Task: estimate the GGA-PBEsol result for Pt₂CuAg in P3̄m1, #164.
Answer: density 16.03 g/cm³ and states at Fermi level 0.40 per eV per atom

Q: What does r²SCAN give for LiPbAs in P6₃mc, #186?
A: The density is 5.36 g/cm³, the energy above competing phases is 79 meV/atom and the cohesive energy is 2.77 eV/atom.

Q: What does r²SCAN give for NaBrO₂ (sodium bromite) in C2/c, #15?
A: The density is 3.61 g/cm³, the energy above competing phases is 276 meV/atom and the cohesive energy is 2.66 eV/atom.

Task: estimate the r²SCAN+rVV10 result for AgSiF₅ in I4̄, #82.
Answer: density 4.30 g/cm³, energy above competing phases 56 meV/atom and cohesive energy 4.53 eV/atom

Q: What does r²SCAN+rVV10 give for RbW4S8 in P-1?
A: The density is 5.89 g/cm³, the energy above competing phases is 45 meV/atom, the cohesive energy is 5.44 eV/atom and the states at Fermi level is 0.11 per eV per atom.

Experimentally, Ba2TiGe2O8 (P4bm) has a density of 4.89 g/cm³ (fresnoite type, powder, X-ray).
Task: estimate the r²SCAN result for Ba2TiGe2O8 in P4bm.
Answer: density 4.80 g/cm³, energy above competing phases 9 meV/atom and cohesive energy 5.71 eV/atom

Task: estimate the r²SCAN result for ThUBe₂₆ in F432, #209.
Answer: density 4.29 g/cm³, energy above competing phases 1 meV/atom, cohesive energy 4.08 eV/atom and states at Fermi level 0.22 per eV per atom

Q: What does r²SCAN give for TaNbSn in Cmcm, #63?
A: The density is 11.48 g/cm³, the energy above competing phases is 33 meV/atom, the cohesive energy is 5.95 eV/atom and the states at Fermi level is 0.52 per eV per atom.